Crystal & Case & Method & Result \\
\hline
fifth intermediate in the aqueous cleavage of the Si-N bond of Si(NH2)3-NH2 (a cluster model of silicon nitride) by HF with acetic acid & 3 further explicit waters, etchant at 1 mol/L, its parts already together, associative path; at this point: adduct & B3LYP-D4/C-PCM & silicon–nitrogen separation along the bond to the leaving group 1.946 angstrom \\
fifth intermediate in the aqueous cleavage of the Si-N bond of Si(NH2)3-NHSiF3 (a cluster model of silicon nitride) by HF with H3O⁺ & 3 further explicit waters, etchant at 1 mol/L, its parts already together, associative path; at this point: adduct & B3LYP-D4/C-PCM & silicon–nitrogen separation along the bond to the leaving group 2.045 angstrom \\
intermediate in the aqueous cleavage of the Si-N bond of Si(OSi(OH)3)(OH)2-NHSiH3 (a cluster model of nitride with silica on it) by H3PO4 & 3 further explicit waters, etchant at 1 mol/L, associative path; at this point: adduct & B3LYP-D4/C-PCM & silicon–nitrogen separation along the bond to the leaving group 1.991 angstrom \\
second intermediate in the aqueous cleavage of the Si-N bond of SiF3-NHSiH3 (a cluster model of silicon nitride) by H3PO4 with H3O⁺ & 3 further explicit waters, etchant at 1 mol/L, its parts already together, associative path; at this point: adduct & B3LYP-D4/C-PCM & silicon–nitrogen separation along the bond to the leaving group 1.924 angstrom; new Si–O bond length 1.667 angstrom; entering group–reaction centre–leaving group bond angle 87 deg \\